First-principles data

crystal & symmetry & method & average volume per atom [Å³ per atom] \\
\hline
Cu$_2$HfS$_2$Se & C2/m & hybrid DFT (HSE06) & 20 \\
SrOs$_2$O$_6$ & P$\bar{3}$1m & DFT (r2SCAN) & 14 \\